Calculated properties

## Sr2Pt3AuSi4 [P-4m2], Hg substituting for Au, 1 in 4
AM05 results
remark: doubtful: it includes the strain energy of another functional's geometry
ΔE_sub: 0.8 eV